## F2Fe3O2 (Pmma)
r2SCAN+U results
electron effective mass along b: 0.49 m₀
electron effective mass along [001]: 0.72 m₀
electron mass parallel to the a-axis: 0.83 m₀